Calculated properties

DFT (r2SCAN) gives Ga3AlO6 [P21/m] a net moment of 0.00 μB/atom.

DFT (r2SCAN) predicts that PdAg$_2$ [#164] has a net moment of 0.00 μB/atom.

DFT (r2SCAN) predicts that Zr5O3 [Imm2] has a net moment of 0.00 μB/atom.

r2SCAN+U predicts that Mg$_6$Ni$_3$Fe$_2$O$_{12}$ [#12] (remark: the magnetic order is undecided) has a net moment of 0.35 μB/atom.

r2SCAN+rVV10 predicts that SbAs$_3$Te$_6$ [#11] has a net moment of 0.00 μB/atom.

r2SCAN+U gives ZnSc$_2$CrO$_6$ [#2] a net moment of 0.20 μB/atom.

DFT (r2SCAN) predicts that full-Heusler Co$_2$MnSb has a net moment of 1.50 μB/atom.

r2SCAN+U gives Cr(SO$_4$)F [#15] a net moment of 0.00 μB/atom.

DFT (r2SCAN) predicts that Hf$_3$Ti$_4$Fe$_{16}$In [#215] has a net moment of 1.20 μB/atom.

r2SCAN+U gives BeMnF6 [Cc] (remark: the magnetic order is undecided) a net moment of 0.38 μB/atom.

DFT (r2SCAN) gives Tl$_5$PbSi$_3$ [#164] a net moment of 0.00 μB/atom.

DFT (r2SCAN) predicts that Na$_2$MgMn$_2$P$_2$F$_2$ [#64] has a net moment of 0.00 μB/atom.